Computed values

At the DFT (PBE) level, the (111) surface of L12 MnZn₃ (#221) (6.6 Å film) (remark: not the ground state) shows a surface energy σ of 1.04 J m⁻². According to DFT-LDA, the (112̄0) surface of RuIr (#166) (5.4 Å film) (remark: doubtful: it includes the strain energy of another functional's geometry) has a surface energy σ of 3.80 J m⁻². At the DFT (PBEsol) level, the (100) surface of C54 TiGe2 (Fddd) (6.2 Å film) shows a surface energy σ of 1.83 J m⁻². At the DFT (r2SCAN) level, the (100) surface of LaSH (#129) (12.2 Å film) shows a surface energy σ of 1.02 J m⁻².